Computed values

We ran optB88-vdW on K6H4IBr (space group C2/m, no. 12) and found that its energy of formation is -0.94 eV per atom.